Within PBEsol on r2SCAN+rVV10 geometries, SrTiO3 in the perovskite structure with 1 vacant Sr site and 1 vacant O site for every 8 formula units (zero-stress geometry with Cm symmetry, lowest-energy atomic arrangement found, axes chosen so that apc ≤ bpc ≤ cpc) (remark: not checked against measurements) is found to have a mean Born effective charge of Sr along a of 2.48 e, a mean Born effective charge of Sr along b of 2.48 e, a mean Born effective charge of Sr along c of 2.59 e, a mean Born effective charge of Ti along a of 6.79 e, a mean Born effective charge of Ti along b of 6.79 e and a mean Born effective charge of Ti along c of 6.39 e.
Within PBEsol on r2SCAN+rVV10 geometries, SrTiO3 (perovskite) ((001) film at +2% biaxial strain, space group Ima2, pseudocubic axes a ≤ b) (remark: not checked against measurements) is found to have a mean Born effective charge of Sr along a of 2.58 e, a mean Born effective charge of Sr along b of 2.58 e, a mean Born effective charge of Sr along c of 2.51 e, a mean Born effective charge of Ti along a of 6.17 e, a mean Born effective charge of Ti along b of 6.17 e and a mean Born effective charge of Ti along c of 7.09 e.
Ruddlesden-Popper Sr3Ti2O7 with 2 Al for Ti and 1 O vacancy in 2 formula units (lowest arrangement found, stress-free, space group Cmmm, the ideal Ruddlesden-Popper cell's axes a ≤ b) was studied in PBEsol on r2SCAN+rVV10 geometries (remark: not checked against measurements), where its mean Born effective charge of Sr along a equals 2.36 e, its mean Born effective charge of Sr along b equals 2.36 e, its mean Born effective charge of Sr along c equals 2.72 e, its mean Born effective charge of Ti along a equals 5.33 e, its mean Born effective charge of Ti along b equals 5.33 e and its mean Born effective charge of Ti along c equals 5.98 e.
anatase TiO2 with 1 Sr for Ti and 2 Ta for Ti in 16 formula units (lowest arrangement found, stress-free, space group C2, the ideal anatase cell's axes a ≤ b) was studied in PBEsol on r2SCAN+rVV10 geometries (remark: not checked against measurements), where its mean Born effective charge of Sr along a equals 2.65 e, its mean Born effective charge of Sr along b equals 2.65 e, its mean Born effective charge of Sr along c equals 2.75 e, its mean Born effective charge of O along a equals -3.10 e, its mean Born effective charge of O along b equals -3.10 e and its mean Born effective charge of O along c equals -2.71 e.
Within PBEsol on r2SCAN+rVV10 geometries, Hf-doped SrTiO3 perovskite (1 Hf replacing Ti per 4 f.u.) (stress-free, space group P1, pseudocubic axes a ≤ b ≤ c) (remark: not checked against measurements; its symmetry isn't settled) is found to have a mean Born effective charge of Sr along a of 2.50 e, a mean Born effective charge of Sr along b of 2.50 e, a mean Born effective charge of Sr along c of 2.62 e, a mean Born effective charge of Hf along a of 6.39 e, a mean Born effective charge of Hf along b of 6.39 e and a mean Born effective charge of Hf along c of 6.49 e.
(La, Al) co-substituted perovskite SrTiO3 (1 La on Sr sites and 1 Al on Ti sites per 4 formula units) ((001) thin film with +1% in-plane biaxial strain, most stable arrangement tested, P1 phase, a ≤ b in pseudocubic notation) was studied in PBEsol on r2SCAN+rVV10 geometries (remark: not checked against measurements; for one orientation of the dopants), where its mean Born effective charge of Sr along a equals 2.57 e, its mean Born effective charge of Sr along b equals 2.58 e, its mean Born effective charge of Sr along c equals 2.61 e, its mean Born effective charge of La along a equals 4.41 e, its mean Born effective charge of La along b equals 4.14 e and its mean Born effective charge of La along c equals 4.19 e.